Ge, S–O defect pair (S_Ge–O_i), expt. lattice, q = +1, sym. Cs
functional: r²SCAN
remark: the cell may be too small
average O–Ge bond length (2 bonds of the defect O, 64-site supercell, single k-point): 1.771 Å
average S–Ge bond length (2 bonds of the defect S, 64-site supercell, single k-point): 2.389 Å
net integrated spin magnetization: 1 Bohr magnetons